Task: estimate the r²SCAN+D4 result for a sheet of AlCl3 (space group C2/m) (1 layer).
Answer: electron affinity (EA) 1.98 eV

Q: What does DFT (PBEsol) give for the (11-20) surface plane of rhombohedral ordered LiTa0.5Nb0.5O3 (space group R-3, No. 148) (7.7 Å film)?
A: The electron affinity (EA) is 4.18 eV.